With hybrid DFT (HSE06), we obtain for hexagonal SrHOCl [P6₃mc, #186] ((11-20)-plane biaxial strain: +2.25%, cell clamped out of plane) a ⟨d_NN⟩ of 1.841 Å, a smallest first-neighbour distance of hydrogen of 0.967 Å and a distance from H to its farthest first-shell neighbor of 0.967 Å.